According to PBEsol+D3(BJ), α-HAlO2 (remark: doubtful: it includes the strain energy of another functional's geometry) has a ΔE_f of -2.42 eV per atom. In the lab, it shows a formation enthalpy of -2000 kJ/mol for Al2O3(H2O) (diaspore, 298 K).

According to PBEsol, tetragonal AgS4I in I41/a has a ΔE_f of 0.24 eV per atom.